Relaxed structures from a DFT study of a Ga vacancy near the interface of pseudomorphic Al0.25Ga0.75N on GaN(0001)

They can include metastable forms and reference structures, such as a clean host or a free molecule. Learned potentials proposed many of the starting structures, and made any amorphous part.

A periodic cell (Al20Ga139N160, charge +4, net moment 1 μB), relaxed in r2SCAN:
319
Lattice="12.7344 0 0 0 11.0283 0 0 0 25.7721" pbc="T T T"
N 6.368 7.334 0.648
N 3.174 1.827 0.675
N 6.359 1.833 0.709
N 9.543 1.829 0.672
N 12.724 1.829 0.716
N 1.58 4.584 0.719
N 4.772 4.581 0.707
N 7.95 4.582 0.682
N 11.134 4.583 0.717
N 3.175 7.343 0.719
N 9.534 7.337 0.695
N 12.724 7.341 0.67
N 1.584 10.097 0.716
N 4.767 10.095 0.721
N 7.952 10.096 0.719
N 11.13 10.096 0.715
Ga 1.589 0.91 1.361
Ga 4.761 0.912 1.36
Ga 7.953 0.911 1.362
Ga 11.131 0.909 1.363
Ga 3.176 3.658 1.359
Ga 6.36 3.666 1.366
Ga 9.539 3.66 1.358
Ga 12.729 3.663 1.376
Ga 1.577 6.427 1.363
Ga 4.776 6.426 1.352
Ga 7.944 6.421 1.354
Ga 11.138 6.43 1.358
Ga 3.174 9.181 1.375
Ga 6.359 9.167 1.357
Ga 9.542 9.175 1.368
Ga 12.727 9.174 1.361
N 1.589 0.914 3.301
N 4.771 0.914 3.3
N 7.955 0.913 3.3
N 11.135 0.913 3.301
N 3.181 3.669 3.299
N 6.365 3.671 3.301
N 9.543 3.669 3.296
N 12.728 3.67 3.309
N 1.585 6.428 3.302
N 4.775 6.428 3.294
N 7.953 6.424 3.293
N 11.137 6.428 3.297
N 3.179 9.184 3.31
N 6.363 9.177 3.297
N 9.546 9.18 3.304
N 12.729 9.182 3.301
Ga 3.18 1.832 3.948
Ga 6.363 1.832 3.946
Ga 9.546 1.832 3.949
Ga 12.73 1.83 3.948
Ga 1.59 4.59 3.946
Ga 4.772 4.59 3.945
Ga 7.955 4.589 3.949
Ga 11.136 4.59 3.946
Ga 3.181 7.345 3.945
Ga 6.364 7.344 3.949
Ga 9.545 7.343 3.947
Ga 12.73 7.346 3.949
Ga 1.587 10.104 3.947
Ga 4.774 10.103 3.946
Ga 7.954 10.101 3.945
Ga 11.138 10.102 3.946
N 0 1.835 5.895
N 3.185 1.836 5.895
N 6.367 1.838 5.894
N 9.55 1.837 5.896
N 1.593 4.593 5.894
N 4.777 4.594 5.894
N 7.959 4.594 5.897
N 11.141 4.593 5.895
N -0.001 7.349 5.896
N 3.186 7.349 5.894
N 6.369 7.349 5.897
N 9.549 7.349 5.896
N 1.592 10.107 5.895
N 4.778 10.107 5.895
N 7.958 10.107 5.895
N 11.141 10.106 5.894
Ga 1.593 0.917 6.529
Ga 4.776 0.917 6.529
Ga 7.958 0.917 6.528
Ga 11.143 0.917 6.528
Ga 0.001 3.674 6.527
Ga 3.185 3.674 6.528
Ga 6.368 3.675 6.532
Ga 9.55 3.675 6.532
Ga 1.594 6.431 6.527
Ga 4.776 6.431 6.531
Ga 7.959 6.431 6.534
Ga 11.142 6.432 6.53
Ga 0.001 9.189 6.527
Ga 3.185 9.188 6.528
Ga 6.367 9.188 6.532
Ga 9.55 9.188 6.53
N 1.598 0.922 8.485
N 4.78 0.922 8.486
N 7.962 0.921 8.485
N 11.146 0.922 8.484
N 0.006 3.679 8.486
N 3.189 3.678 8.485
N 6.373 3.679 8.493
N 9.553 3.679 8.491
N 1.598 6.435 8.484
N 4.781 6.436 8.49
N 7.962 6.435 8.495
N 11.145 6.437 8.489
N 0.005 9.194 8.483
N 3.189 9.193 8.487
N 6.37 9.191 8.492
N 9.553 9.192 8.492
Ga 0.006 1.839 9.107
Ga 3.189 1.841 9.111
Ga 6.371 1.838 9.11
Ga 9.555 1.838 9.107
Ga 1.6 4.598 9.109
Ga 4.777 4.598 9.111
Ga 7.964 4.598 9.116
Ga 11.149 4.597 9.106
Ga 0.008 7.357 9.103
Ga 3.188 7.355 9.11
Ga 6.37 7.355 9.116
Ga 9.555 7.354 9.114
Ga 1.596 10.114 9.109
Ga 4.779 10.115 9.112
Ga 7.961 10.115 9.11
Ga 11.15 10.113 9.106
N 0.01 1.841 11.072
N 3.195 1.846 11.076
N 6.374 1.843 11.078
N 9.557 1.84 11.072
N 1.607 4.603 11.075
N 4.781 4.603 11.079
N 7.969 4.605 11.097
N 11.153 4.601 11.073
N 0.012 7.361 11.066
N 3.193 7.359 11.077
N 6.375 7.359 11.093
N 9.556 7.357 11.093
N 1.599 10.118 11.074
N 4.784 10.123 11.08
N 7.962 10.123 11.08
N 11.155 10.117 11.072
Ga 1.604 0.927 11.694
Ga 4.783 0.931 11.703
Ga 7.964 0.932 11.7
Ga 11.154 0.926 11.69
Ga 0.016 3.679 11.677
Ga 3.193 3.681 11.7
Ga 6.367 3.678 11.68
Ga 9.569 3.674 11.681
Ga 1.6 6.44 11.69
Ga 4.776 6.436 11.694
Ga 7.964 6.443 11.697
Ga 11.164 6.439 11.677
Ga 0.011 9.197 11.69
Ga 3.191 9.2 11.684
Ga 6.371 9.206 11.691
Ga 9.56 9.21 11.673
N 0.021 3.683 13.639
N 3.195 9.204 13.648
N 9.561 9.219 13.643
N 1.638 0.948 13.669
N 11.128 0.946 13.666
N 4.763 0.957 13.688
N 7.991 0.955 13.684
N 9.576 3.641 13.666
N 3.204 3.653 13.682
N 6.371 3.682 13.654
N 1.574 6.459 13.666
N 4.806 6.453 13.68
N 7.94 6.462 13.743
N 11.199 6.459 13.659
N 0.012 9.166 13.666
N 6.372 9.178 13.674
Al 9.569 1.835 14.247
Ga 7.978 4.556 14.203
Ga 11.172 4.602 14.242
Al 0.024 7.367 14.243
Al 6.338 7.386 14.215
Ga 9.61 7.391 14.196
Ga 0.017 1.846 14.258
Al 3.193 1.85 14.259
Ga 6.376 1.856 14.294
Ga 1.608 4.605 14.258
Ga 4.788 4.601 14.28
Ga 3.184 7.369 14.258
Ga 1.602 10.124 14.261
Ga 4.776 10.132 14.267
Ga 7.965 10.129 14.261
Ga 11.166 10.127 14.258
N 9.562 1.839 16.155
N 0.013 1.882 16.233
N 3.197 1.851 16.167
N 1.583 4.588 16.234
N 7.968 4.582 16.248
N 11.202 4.592 16.217
N 0.016 7.365 16.153
N 3.193 7.407 16.235
N 6.356 7.378 16.17
N 9.586 7.411 16.235
N 1.631 10.105 16.234
N 4.756 10.12 16.247
N 7.995 10.11 16.245
N 11.122 10.099 16.236
N 6.389 1.936 16.307
N 4.847 4.588 16.287
Ga 7.981 6.453 16.355
Ga 1.607 0.931 16.823
Ga 7.978 0.942 16.831
Ga 11.157 0.929 16.809
Ga 4.78 0.955 16.83
Al 0.025 3.679 16.808
Ga 3.195 3.674 16.816
Ga 9.597 3.671 16.778
Ga 1.598 6.444 16.805
Ga 4.762 6.447 16.811
Ga 11.185 6.436 16.787
Ga 0.015 9.196 16.814
Al 3.188 9.213 16.816
Ga 6.371 9.223 16.811
Al 9.559 9.22 16.802
Al 6.42 3.738 16.872
N 9.78 3.508 18.706
N 0.021 3.675 18.715
N 3.186 9.211 18.723
N 9.537 9.199 18.714
N 1.632 0.945 18.792
N 7.989 0.937 18.809
N 11.124 0.93 18.786
N 4.764 0.992 18.803
N 3.191 3.637 18.788
N 1.559 6.444 18.777
N 11.206 6.442 18.77
N 4.759 6.456 18.786
N 0.005 9.147 18.788
N 6.361 9.173 18.785
N 6.505 3.811 18.925
Ga 0.015 1.844 19.396
Al 3.176 1.844 19.41
Al 9.56 1.773 19.407
Ga 1.586 4.594 19.398
Ga 11.197 4.598 19.399
Al 0.049 7.359 19.394
Ga 3.11 7.393 19.403
Ga 1.593 10.124 19.402
Ga 7.954 10.109 19.423
Ga 11.183 10.133 19.396
Ga 4.731 10.171 19.404
Ga 6.39 1.811 19.47
Ga 4.66 4.644 19.458
Al 6.019 7.539 19.51
Ga 9.869 7.528 19.484
N 7.338 4.715 19.605
N 7.473 4.624 20.871
N 3.164 1.827 21.294
N 9.53 1.806 21.287
N 1.542 4.577 21.348
N 11.181 4.574 21.346
N 12.714 7.338 21.277
N 6.322 7.365 21.288
N 9.535 7.363 21.328
N 11.093 10.06 21.345
N 6.338 1.815 21.389
N 12.717 1.865 21.354
N 4.725 4.577 21.371
N 3.16 7.387 21.352
N 1.607 10.08 21.354
N 4.721 10.074 21.352
N 7.978 10.078 21.363
Ga 7.911 6.475 21.9
Ga 1.583 0.904 21.986
Ga 4.717 0.887 22.006
Ga 7.945 0.898 22.018
Ga 11.163 0.867 21.991
Ga 3.119 3.639 22.005
Al 6.2 3.577 21.965
Al 0.032 3.655 21.983
Ga 1.568 6.428 21.99
Ga 4.718 6.426 22.02
Ga 11.168 6.418 22.011
Ga -0.001 9.166 21.985
Al 3.158 9.183 21.985
Ga 6.344 9.218 22.013
Al 9.531 9.202 21.997
Ga 9.816 3.49 22.061
N 6.358 3.665 23.813
N 7.908 6.411 23.827
N 1.611 0.928 23.925
N 4.724 0.923 23.936
N 7.982 0.919 23.938
N 11.093 0.921 23.921
N 3.166 3.621 23.933
N 9.539 3.618 23.909
N 12.719 3.664 23.858
N 1.542 6.442 23.925
N 4.791 6.441 23.931
N 11.165 6.441 23.925
N 6.355 9.135 23.93
N 12.721 9.137 23.921
N 3.171 9.179 23.863
N 9.535 9.167 23.859
Ga 7.928 4.576 24.527
Al 6.352 7.334 24.54
Ga 9.534 7.336 24.538
Al 3.165 1.822 24.568
Ga 6.351 1.823 24.553
Al 9.537 1.797 24.576
Ga 12.726 1.828 24.558
Ga 1.575 4.585 24.563
Ga 4.759 4.58 24.553
Ga 11.159 4.592 24.574
Al 12.729 7.348 24.564
Ga 3.162 7.354 24.563
Ga 1.584 10.097 24.555
Ga 4.75 10.091 24.567
Ga 7.951 10.085 24.567
Ga 11.131 10.085 24.559

A periodic cell (Al20Ga139N160, charge +2, net moment 1 μB), relaxed in r2SCAN:
319
Lattice="12.7344 0 0 0 11.0283 0 0 0 25.7721" pbc="T T T"
N 9.532 1.842 0.639
N 3.165 1.83 0.673
N 6.349 1.836 0.706
N 12.715 1.833 0.706
N 1.567 4.589 0.714
N 4.758 4.587 0.712
N 7.937 4.589 0.688
N 11.115 4.584 0.682
N 3.164 7.349 0.719
N 6.356 7.342 0.655
N 9.526 7.343 0.693
N 12.713 7.345 0.665
N 1.575 10.101 0.713
N 4.758 10.1 0.72
N 7.945 10.103 0.714
N 11.121 10.102 0.707
Ga 1.577 0.916 1.346
Ga 4.753 0.917 1.348
Ga 7.951 0.922 1.336
Ga 11.116 0.92 1.334
Ga 3.162 3.663 1.346
Ga 9.53 3.665 1.336
Ga 12.708 3.67 1.347
Ga 1.566 6.43 1.348
Ga 4.765 6.43 1.343
Ga 7.936 6.426 1.342
Ga 11.126 6.425 1.331
Ga 6.353 9.175 1.346
Ga 12.715 9.179 1.344
Ga 6.35 3.671 1.353
Ga 3.165 9.186 1.363
Ga 9.535 9.18 1.352
N 1.581 0.917 3.295
N 4.764 0.917 3.296
N 7.951 0.917 3.288
N 11.127 0.917 3.286
N 3.172 3.671 3.295
N 6.357 3.674 3.298
N 9.537 3.671 3.286
N 12.719 3.674 3.294
N 1.578 6.431 3.296
N 4.768 6.431 3.293
N 7.946 6.429 3.29
N 11.131 6.429 3.283
N 3.173 9.187 3.306
N 6.357 9.182 3.294
N 9.54 9.183 3.297
N 12.722 9.185 3.293
Ga 3.173 1.835 3.938
Ga 6.359 1.834 3.934
Ga 9.54 1.836 3.935
Ga 12.721 1.835 3.93
Ga 1.58 4.591 3.933
Ga 4.764 4.593 3.935
Ga 7.949 4.592 3.936
Ga 11.129 4.592 3.932
Ga 3.174 7.348 3.936
Ga 6.358 7.348 3.94
Ga 9.541 7.346 3.933
Ga 12.721 7.348 3.935
Ga 1.58 10.107 3.936
Ga 4.768 10.106 3.937
Ga 7.949 10.106 3.932
Ga 11.132 10.107 3.931
N 3.181 1.837 5.89
N 6.365 1.838 5.888
N 9.547 1.839 5.887
N 12.731 1.837 5.885
N 1.589 4.594 5.886
N 4.773 4.595 5.889
N 7.956 4.595 5.889
N 11.138 4.595 5.886
N 3.182 7.351 5.89
N 6.365 7.351 5.893
N 9.546 7.35 5.887
N 12.73 7.35 5.888
N 1.589 10.109 5.889
N 4.774 10.108 5.891
N 7.955 10.108 5.887
N 11.138 10.109 5.885
Ga 1.589 0.919 6.523
Ga 4.773 0.919 6.524
Ga 7.956 0.918 6.522
Ga 11.14 0.919 6.52
Ga 3.181 3.675 6.523
Ga 6.365 3.676 6.525
Ga 9.547 3.676 6.524
Ga 12.732 3.675 6.521
Ga 1.59 6.432 6.522
Ga 4.773 6.432 6.527
Ga 7.957 6.432 6.527
Ga 11.139 6.433 6.523
Ga 3.182 9.19 6.525
Ga 6.365 9.19 6.527
Ga 9.548 9.19 6.523
Ga 12.731 9.19 6.521
N 1.598 0.922 8.48
N 4.78 0.922 8.482
N 7.962 0.921 8.479
N 11.147 0.921 8.477
N 0.006 3.678 8.48
N 3.19 3.678 8.481
N 6.373 3.678 8.487
N 9.553 3.678 8.483
N 1.598 6.434 8.479
N 4.781 6.435 8.486
N 7.963 6.435 8.488
N 11.145 6.436 8.482
N 0.005 9.193 8.477
N 3.189 9.193 8.484
N 6.371 9.191 8.487
N 9.554 9.191 8.485
Ga 0.006 1.838 9.109
Ga 3.19 1.841 9.114
Ga 6.372 1.838 9.113
Ga 9.555 1.837 9.108
Ga 1.6 4.597 9.111
Ga 4.779 4.597 9.113
Ga 7.965 4.598 9.116
Ga 11.149 4.596 9.106
Ga 0.008 7.355 9.104
Ga 3.189 7.354 9.113
Ga 6.372 7.354 9.117
Ga 9.555 7.353 9.114
Ga 1.597 10.113 9.111
Ga 4.78 10.115 9.115
Ga 7.962 10.114 9.112
Ga 11.151 10.113 9.107
N 0.015 1.838 11.069
N 3.2 1.844 11.075
N 6.379 1.841 11.076
N 9.561 1.838 11.068
N 1.612 4.6 11.073
N 4.786 4.6 11.077
N 7.973 4.602 11.088
N 11.157 4.598 11.068
N 0.016 7.358 11.063
N 3.198 7.356 11.076
N 6.379 7.356 11.088
N 9.56 7.354 11.086
N 1.603 10.116 11.073
N 4.789 10.121 11.079
N 7.966 10.12 11.077
N 11.159 10.115 11.068
Ga 1.608 0.925 11.704
Ga 4.789 0.93 11.715
Ga 7.968 0.93 11.71
Ga 11.157 0.924 11.698
Ga 0.019 3.678 11.687
Ga 3.199 3.679 11.712
Ga 6.374 3.676 11.692
Ga 9.572 3.673 11.692
Ga 1.605 6.437 11.699
Ga 4.782 6.433 11.705
Ga 7.969 6.437 11.707
Ga 11.166 6.435 11.687
Ga 0.015 9.194 11.698
Ga 3.196 9.198 11.694
Ga 6.377 9.202 11.701
Ga 9.564 9.206 11.681
N 0.027 3.68 13.639
N 9.568 9.213 13.642
N 1.646 0.946 13.671
N 11.134 0.942 13.664
N 4.773 0.953 13.692
N 7.997 0.951 13.684
N 3.215 3.65 13.686
N 9.582 3.636 13.66
N 6.382 3.679 13.653
N 4.816 6.448 13.684
N 1.582 6.456 13.667
N 7.948 6.454 13.727
N 11.204 6.454 13.657
N 0.02 9.162 13.666
N 3.204 9.201 13.651
N 6.38 9.17 13.676
Ga 7.99 4.549 14.241
Al 6.354 7.376 14.231
Ga 9.612 7.382 14.213
Ga 0.022 1.845 14.276
Al 3.203 1.846 14.276
Al 9.576 1.836 14.268
Ga 6.386 1.859 14.319
Ga 1.615 4.599 14.275
Ga 4.804 4.593 14.307
Ga 11.173 4.594 14.27
Al 0.029 7.361 14.255
Ga 3.193 7.364 14.273
Ga 1.609 10.12 14.276
Ga 4.787 10.128 14.285
Ga 7.973 10.126 14.277
Ga 11.171 10.123 14.273
N 3.211 1.846 16.176
N 9.571 1.832 16.153
N 0.022 1.877 16.237
N 1.598 4.582 16.238
N 7.983 4.573 16.249
N 11.212 4.586 16.219
N 0.026 7.36 16.155
N 3.205 7.403 16.241
N 6.372 7.366 16.177
N 9.594 7.403 16.233
N 1.642 10.1 16.24
N 8.004 10.1 16.248
N 11.131 10.09 16.237
N 6.402 1.939 16.317
N 4.867 4.579 16.3
N 4.771 10.115 16.257
Ga 7.996 6.433 16.401
Ga 1.616 0.93 16.841
Ga 11.157 0.929 16.835
Al 0.031 3.678 16.834
Ga 3.21 3.672 16.846
Ga 1.607 6.437 16.825
Ga 4.774 6.438 16.835
Ga 11.195 6.422 16.808
Ga 0.022 9.189 16.832
Al 3.2 9.209 16.834
Ga 6.385 9.21 16.836
Al 9.569 9.21 16.818
Ga 7.997 0.94 16.851
Ga 4.799 0.955 16.857
Al 6.453 3.741 16.938
Ga 9.618 3.654 16.902
N 0.052 3.677 18.723
N 3.2 9.209 18.733
N 9.545 9.174 18.721
N 1.648 0.941 18.8
N 8.008 0.92 18.809
N 11.141 0.896 18.792
N 4.793 0.989 18.821
N 9.698 3.541 18.761
N 3.216 3.638 18.806
N 1.575 6.44 18.787
N 11.218 6.435 18.772
N 4.765 6.451 18.796
N 0.02 9.134 18.796
N 6.381 9.134 18.801
N 6.517 3.836 18.985
Ga 0.01 1.849 19.392
Al 3.195 1.844 19.419
Al 9.584 1.839 19.377
Ga 11.139 4.539 19.375
Ga 1.597 4.582 19.411
Al 0.05 7.342 19.4
Ga 3.131 7.385 19.414
Ga 1.601 10.12 19.409
Ga 7.97 10.108 19.428
Ga 11.188 10.121 19.41
Ga 4.759 10.157 19.416
Ga 6.44 1.854 19.474
Ga 4.73 4.622 19.469
Al 6.084 7.467 19.519
Ga 9.865 7.495 19.496
N 7.403 4.789 19.674
N 7.692 4.562 21.075
N 3.163 1.829 21.302
N 9.526 1.802 21.272
N 11.142 4.57 21.338
N 12.709 7.34 21.284
N 6.319 7.359 21.313
N 9.516 7.361 21.339
N 6.339 1.84 21.399
N 12.713 1.865 21.352
N 1.523 4.571 21.363
N 4.729 4.577 21.395
N 3.156 7.389 21.364
N 1.605 10.082 21.362
N 4.724 10.079 21.363
N 7.972 10.074 21.369
N 11.088 10.064 21.357
Ga 9.516 3.638 21.841
Ga 7.896 6.41 21.911
Ga 1.572 0.914 21.977
Ga 4.731 0.904 21.996
Ga 7.955 0.91 21.991
Ga 11.122 0.911 21.968
Ga 3.119 3.65 22
Al 6.251 3.627 21.97
Al 12.701 3.66 21.965
Ga 1.558 6.424 21.985
Ga 4.718 6.42 22.021
Ga 11.151 6.398 21.986
Al 3.157 9.187 21.984
Ga 6.346 9.206 22.009
Al 9.526 9.194 21.991
Ga 12.721 9.171 21.98
N 9.491 3.639 23.823
N 6.338 3.671 23.839
N 1.602 0.931 23.925
N 4.714 0.928 23.937
N 7.97 0.924 23.928
N 11.082 0.93 23.914
N 3.15 3.625 23.94
N 12.702 3.667 23.852
N 1.532 6.446 23.928
N 4.781 6.447 23.942
N 7.896 6.427 23.855
N 11.152 6.446 23.916
N 6.347 9.142 23.936
N 12.712 9.141 23.924
N 3.163 9.183 23.867
N 9.527 9.174 23.86
Ga 6.344 1.831 24.537
Al 9.524 1.84 24.514
Ga 12.71 1.834 24.534
Ga 1.552 4.585 24.545
Ga 4.747 4.581 24.547
Ga 7.925 4.579 24.519
Ga 11.104 4.575 24.505
Al 6.347 7.339 24.538
Ga 9.522 7.339 24.523
Al 12.711 7.346 24.549
Ga 1.573 10.102 24.543
Ga 11.119 10.1 24.538
Al 3.155 1.827 24.557
Ga 3.152 7.356 24.554
Ga 4.745 10.098 24.555
Ga 7.945 10.098 24.551

A periodic cell (Al20Ga139N160, charge +1, net moment 2 μB), relaxed in r2SCAN:
319
Lattice="12.7344 0 0 0 11.0283 0 0 0 25.7721" pbc="T T T"
N 3.181 1.837 0.671
N 6.365 1.838 0.719
N 9.549 1.837 0.672
N 12.732 1.839 0.716
N 1.588 4.594 0.717
N 4.774 4.594 0.72
N 7.955 4.593 0.712
N 11.142 4.593 0.717
N 3.181 7.354 0.718
N 6.365 7.352 0.672
N 9.549 7.353 0.718
N 12.733 7.352 0.672
N 1.591 10.108 0.716
N 4.771 10.107 0.717
N 7.959 10.107 0.718
N 11.139 10.107 0.717
Ga 1.595 0.921 1.346
Ga 4.766 0.921 1.348
Ga 7.963 0.92 1.348
Ga 11.136 0.921 1.347
Ga 3.18 3.668 1.348
Ga 9.548 3.669 1.346
Ga 1.584 6.436 1.347
Ga 4.777 6.436 1.348
Ga 7.951 6.435 1.346
Ga 11.147 6.436 1.347
Ga 6.365 9.184 1.348
Ga 12.733 9.184 1.346
Ga 6.365 3.676 1.358
Ga 12.733 3.675 1.359
Ga 3.18 9.19 1.359
Ga 9.549 9.19 1.359
N 1.592 0.919 3.297
N 4.771 0.919 3.298
N 7.959 0.919 3.298
N 11.139 0.919 3.297
N 3.182 3.673 3.298
N 6.366 3.676 3.304
N 9.548 3.673 3.297
N 12.732 3.675 3.305
N 1.588 6.434 3.298
N 4.775 6.434 3.298
N 7.955 6.433 3.297
N 11.142 6.433 3.298
N 3.182 9.19 3.305
N 6.365 9.187 3.299
N 9.549 9.189 3.306
N 12.732 9.188 3.297
Ga 3.181 1.837 3.941
Ga 6.365 1.837 3.937
Ga 9.549 1.838 3.941
Ga 12.733 1.836 3.937
Ga 1.591 4.595 3.938
Ga 4.773 4.595 3.937
Ga 7.958 4.595 3.938
Ga 11.14 4.595 3.937
Ga 3.182 7.351 3.938
Ga 6.366 7.351 3.941
Ga 9.549 7.35 3.937
Ga 12.733 7.352 3.94
Ga 1.589 10.109 3.937
Ga 4.774 10.109 3.938
Ga 7.957 10.109 3.938
Ga 11.142 10.109 3.937
N 3.182 1.838 5.892
N 6.366 1.837 5.89
N 9.549 1.838 5.892
N 12.733 1.837 5.89
N 1.591 4.595 5.89
N 4.774 4.595 5.89
N 7.958 4.595 5.89
N 11.141 4.595 5.89
N 3.182 7.351 5.89
N 6.366 7.351 5.892
N 9.549 7.351 5.89
N 12.733 7.352 5.892
N 1.59 10.109 5.89
N 4.774 10.109 5.89
N 7.957 10.109 5.891
N 11.142 10.109 5.89
Ga 1.59 0.918 6.526
Ga 4.774 0.918 6.526
Ga 7.957 0.919 6.526
Ga 11.141 0.918 6.526
Ga 3.182 3.676 6.526
Ga 6.366 3.676 6.527
Ga 9.549 3.676 6.527
Ga 12.733 3.676 6.526
Ga 1.591 6.433 6.526
Ga 4.773 6.432 6.527
Ga 7.958 6.432 6.527
Ga 11.141 6.432 6.526
Ga 3.182 9.19 6.526
Ga 6.365 9.19 6.526
Ga 9.549 9.19 6.526
Ga 12.733 9.19 6.526
N 1.59 0.918 8.48
N 4.774 0.919 8.481
N 7.957 0.919 8.481
N 11.141 0.919 8.48
N 3.182 3.676 8.48
N 6.366 3.676 8.483
N 9.549 3.676 8.481
N 12.733 3.676 8.482
N 1.591 6.433 8.479
N 4.774 6.433 8.481
N 7.958 6.432 8.481
N 11.141 6.433 8.481
N -0.001 9.19 8.48
N 3.182 9.19 8.482
N 6.365 9.19 8.48
N 9.55 9.19 8.482
Ga -0.001 1.836 9.114
Ga 3.182 1.838 9.112
Ga 6.366 1.837 9.115
Ga 9.55 1.838 9.112
Ga 1.592 4.596 9.114
Ga 4.773 4.595 9.115
Ga 7.959 4.595 9.115
Ga 11.141 4.595 9.114
Ga 0 7.352 9.111
Ga 3.182 7.351 9.114
Ga 6.366 7.352 9.112
Ga 9.55 7.351 9.114
Ga 1.589 10.11 9.115
Ga 4.775 10.109 9.114
Ga 7.957 10.109 9.113
Ga 11.143 10.109 9.114
N 0 1.835 11.071
N 3.182 1.838 11.066
N 6.366 1.836 11.074
N 9.551 1.838 11.068
N 1.593 4.597 11.071
N 4.772 4.596 11.074
N 7.961 4.596 11.075
N 11.14 4.596 11.073
N 9.55 7.35 11.073
N 0 7.353 11.066
N 3.182 7.35 11.071
N 6.367 7.352 11.068
N 1.589 10.111 11.072
N 4.776 10.11 11.072
N 7.956 10.11 11.07
N 11.145 10.11 11.071
Ga 1.592 0.919 11.706
Ga 4.771 0.919 11.704
Ga 7.96 0.918 11.702
Ga 11.142 0.919 11.704
Ga 0.001 3.675 11.693
Ga 3.181 3.673 11.704
Ga 6.366 3.676 11.694
Ga 9.551 3.674 11.704
Ga 1.589 6.434 11.705
Ga 4.774 6.435 11.702
Ga 7.957 6.435 11.704
Ga 11.145 6.435 11.701
Ga 0 9.188 11.706
Ga 3.182 9.19 11.695
Ga 6.366 9.19 11.704
Ga 9.55 9.192 11.692
N 0.001 3.675 13.643
N 3.182 9.191 13.646
N 9.55 9.192 13.643
N 1.622 0.937 13.67
N 4.742 0.936 13.667
N 7.989 0.933 13.665
N 11.113 0.936 13.667
N 3.181 3.639 13.667
N 9.551 3.64 13.672
N 6.367 3.676 13.651
N 1.561 6.451 13.669
N 4.803 6.453 13.664
N 7.928 6.451 13.672
N 11.176 6.453 13.664
N 0 9.155 13.669
N 6.365 9.156 13.667
Ga 0 1.838 14.279
Al 3.182 1.838 14.268
Ga 6.366 1.83 14.268
Al 9.551 1.831 14.259
Ga 1.591 4.596 14.278
Ga 4.768 4.599 14.268
Ga 7.961 4.596 14.267
Ga 11.149 4.598 14.269
Al 0.002 7.354 14.267
Ga 3.181 7.354 14.279
Al 6.361 7.355 14.259
Ga 9.556 7.356 14.269
Ga 1.591 10.11 14.28
Ga 4.772 10.109 14.278
Ga 7.958 10.107 14.278
Ga 11.143 10.108 14.278
N 3.185 1.84 16.167
N 9.548 1.829 16.155
N 6.37 1.867 16.23
N 12.733 1.874 16.242
N 1.561 4.578 16.24
N 4.802 4.583 16.23
N 11.178 4.582 16.229
N 0.001 7.353 16.165
N 3.182 7.389 16.241
N 6.359 7.354 16.155
N 9.557 7.389 16.229
N 1.622 10.094 16.241
N 4.742 10.092 16.24
N 7.988 10.088 16.242
N 11.111 10.089 16.24
N 7.932 4.579 16.258
Ga 1.597 0.923 16.841
Ga 4.768 0.922 16.837
Ga 7.965 0.918 16.836
Ga 11.138 0.919 16.836
Al 0.001 3.676 16.832
Ga 3.182 3.671 16.837
Al 6.363 3.674 16.785
Ga 9.556 3.666 16.8
Ga 1.586 6.437 16.839
Ga 4.777 6.439 16.836
Ga 7.953 6.442 16.8
Ga 11.152 6.438 16.832
Ga 0.001 9.184 16.839
Al 3.181 9.192 16.836
Ga 6.362 9.184 16.836
Al 9.552 9.189 16.833
N 9.771 3.507 18.722
N 6.174 3.565 18.669
N 0.009 3.675 18.731
N 7.922 6.707 18.723
N 3.179 9.192 18.732
N 9.555 9.196 18.732
N 1.627 0.941 18.802
N 4.739 0.937 18.801
N 7.991 0.927 18.803
N 11.12 0.923 18.8
N 3.179 3.642 18.801
N 1.558 6.453 18.801
N 4.797 6.457 18.802
N 11.184 6.456 18.799
N 0.005 9.151 18.8
N 6.355 9.165 18.8
Ga 0.004 1.843 19.41
Al 3.182 1.841 19.409
Ga 6.376 1.799 19.435
Al 9.553 1.77 19.431
Ga 1.587 4.6 19.412
Ga 4.747 4.625 19.436
Ga 11.186 4.622 19.429
Al 0.01 7.357 19.409
Ga 3.169 7.367 19.412
Al 6.308 7.384 19.431
Ga 9.596 7.373 19.429
Ga 1.596 10.111 19.409
Ga 4.753 10.11 19.412
Ga 7.961 10.092 19.412
Ga 11.151 10.096 19.413
N 3.181 1.839 21.297
N 9.547 1.826 21.304
N 6.355 7.355 21.305
N 12.733 7.351 21.297
N 6.363 1.864 21.375
N 12.732 1.877 21.366
N 1.556 4.578 21.367
N 4.796 4.58 21.375
N 11.181 4.58 21.371
N 3.18 7.39 21.368
N 9.557 7.393 21.371
N 1.623 10.09 21.366
N 4.737 10.088 21.367
N 7.99 10.087 21.368
N 11.111 10.088 21.367
N 7.924 4.575 21.605
Ga 1.596 0.921 21.977
Ga 4.754 0.914 21.984
Ga 7.963 0.915 21.993
Ga 11.145 0.915 21.983
Al 6.314 3.646 21.993
Ga 9.589 3.645 21.979
Al 0.006 3.673 21.981
Ga 3.169 3.664 21.983
Ga 1.583 6.438 21.981
Ga 4.771 6.439 21.993
Ga 11.155 6.44 21.991
Ga 7.951 6.482 21.98
Ga 0.002 9.181 21.98
Al 3.177 9.189 21.98
Ga 6.36 9.192 21.985
Al 9.553 9.197 21.982
N 1.624 0.939 23.929
N 4.737 0.937 23.933
N 7.991 0.936 23.937
N 11.107 0.937 23.931
N 3.179 3.635 23.932
N 9.554 3.631 23.934
N 6.356 3.67 23.878
N 12.733 3.675 23.868
N 1.554 6.452 23.931
N 4.806 6.453 23.938
N 7.922 6.459 23.935
N 11.177 6.453 23.936
N 12.733 9.149 23.931
N 3.18 9.189 23.868
N 6.363 9.151 23.933
N 9.549 9.19 23.869
Ga 0 1.841 24.542
Ga 6.363 1.833 24.549
Ga 1.585 4.593 24.543
Ga 4.768 4.595 24.549
Ga 7.953 4.591 24.538
Ga 11.151 4.594 24.545
Ga 3.178 7.359 24.544
Ga 9.554 7.36 24.546
Ga 1.593 10.107 24.541
Ga 4.766 10.105 24.544
Ga 7.961 10.103 24.546
Ga 11.139 10.105 24.543
Al 3.179 1.837 24.55
Al 9.551 1.831 24.553
Al 0 7.353 24.551
Al 6.36 7.355 24.553
